Computed values

Compound  System  Theory  Remark  Result
clean (110) facet of W  (cyclopentadienyl)tris(dimethylamido)hafnium adsorbed on a full inhibitor layer of butyl(dimethylamino)dimethylsilane (bound by SiMe2(nBu)(NMe2) → SiC8H20N* + ½ H2; 2.0 per nm²), 1.48 nm² surface unit cell  transition-state theory on rev-vdW-DF2//r2SCAN+rVV10  not checked against measurements; with estimated vibrations  Arrhenius desorption activation energy of the intact molecule at 250 °C 0.72 eV; lg(k_des/s⁻¹), molecular desorption, T = 150 °C 10.5; lg(k_des/s⁻¹), molecular desorption, T = 250 °C 12.2
OH-terminated amorphous SiO₂ (4.1 OH nm⁻²)  Hf(NO3)4 adsorbed on a full inhibitor layer of bis(dimethylamino)dimethylsilane (bound by SiMe2(NMe2)2 + H* → SiC4H12N* + C2H7N; 2.1 per nm²), less one molecule per cell,, 1.45 nm² surface unit cell  transition-state theory on HSE06-D3(BJ)//r2SCAN+rVV10  not checked against measurements; one patch of a glass that a learned potential made; the reference layer relaxed to a lower form; the slab has a lower form; with estimated vibrations  Arrhenius desorption activation energy of the intact molecule at 250 °C 0.70 eV; lg(k_des/s⁻¹), molecular desorption, T = 150 °C 9.3; lg(k_des/s⁻¹), molecular desorption, T = 250 °C 10.9; lg(k_des/s⁻¹), molecular desorption, T = 350 °C 12.0
clean (0001) facet of Ru  tetrakis(dimethylamido)hafnium adsorbed on a full inhibitor layer of methoxytrimethylsilane (bound by SiMe3(OMe) → SiC4H11O* + ½ H2; 2.5 per nm²), less one molecule per cell,, 1.57 nm² surface unit cell  transition-state theory on r2SCAN+rVV10  not checked against measurements; with estimated vibrations  Arrhenius desorption activation energy of the intact molecule at 250 °C 1.75 eV; log10 of the prefactor of molecular desorption in s⁻¹ at 250 °C 23.6; lg(k_des/s⁻¹), molecular desorption, T = 150 °C 2.7; lg(k_des/s⁻¹), molecular desorption, T = 250 °C 6.7; lg(k_des/s⁻¹), molecular desorption, T = 350 °C 9.4
OH-terminated amorphous HfO₂ (6.7 OH nm⁻²)  SiH4 adsorbed, 1.19 nm² surface unit cell  transition-state theory on optB88-vdW//r2SCAN+rVV10  not checked against measurements; one patch of a glass that a learned potential made  Arrhenius desorption activation energy of the intact molecule at 250 °C 0.32 eV; lg(k_des/s⁻¹), molecular desorption, T = 150 °C 10.4; lg(k_des/s⁻¹), molecular desorption, T = 250 °C 11.2; lg(k_des/s⁻¹), molecular desorption, T = 350 °C 11.7; lg(k_des/s⁻¹), molecular desorption, T = 450 °C 12.0
OH-terminated amorphous Al₂O₃ (7.2 OH nm⁻²)  tetrakis(dimethylamido)molybdenum adsorbed, 1.11 nm² surface unit cell  transition-state theory on ωB97M-V//r2SCAN+rVV10  not checked against measurements; a lower, reacted state exists; a structure isn't fully relaxed; one patch of a glass that a learned potential made; the slab has a lower form  Arrhenius desorption activation energy of the intact molecule at 250 °C 1.48 eV; lg(k_des/s⁻¹), molecular desorption, T = 150 °C 4.3; lg(k_des/s⁻¹), molecular desorption, T = 250 °C 7.6; lg(k_des/s⁻¹), molecular desorption, T = 350 °C 9.9; lg(k_des/s⁻¹), molecular desorption, T = 450 °C 11.5
amorphous Si3N4 with 4.3 NH2 and 4.3 NH per nm²  tetrakis(dimethylamido)hafnium adsorbed on a full inhibitor layer of 2,2,6,6-tetramethyl-3,5-heptanedione (enol) (bound by Hthd + NH2* → C11H19O2* + NH3; 1.7 per nm²), less one molecule per cell,, 1.16 nm² cell  transition-state theory on HSE06-D3(BJ)//r2SCAN+rVV10  not checked against measurements; one patch of a glass that a learned potential made; the reference layer relaxed to a lower form; the slab has a lower form; with estimated vibrations  Arrhenius desorption activation energy of the intact molecule at 250 °C 1.02 eV; lg(k_des/s⁻¹), molecular desorption, T = 150 °C 6.9; lg(k_des/s⁻¹), molecular desorption, T = 250 °C 9.3; lg(k_des/s⁻¹), molecular desorption, T = 350 °C 10.8